With hybrid DFT (HSE06), we obtain for CeSeS in Immm a largest unsigned sphere-projected magnetic moment among cerium sites of 0.91 μB.